First-principles data

crystal	case	functional	remark	O 1s core-level shift (CLS) from the mean O binding energy in the pristine film [eV]
a-InGaZnO4 (cooling rate 3 K/ps)	O atom (neighbours Ga at 1.83 Å (which has 4 O), Ga at 1.93 Å (5 O), Zn at 2.04 Å (4 O)), quenched sample no. 4, free of defects	LAK ΔSCF on r2SCAN geometries	not checked against measurements; a learned potential made the glass	-0.25